Q: What does PET-OMAD-S (machine-learned potential) give for the C$_{\mathrm{S}}$ defect in NiAs-type titanium monosulphide (1 out of 18)?
A: The substitution energy is 2.6 eV.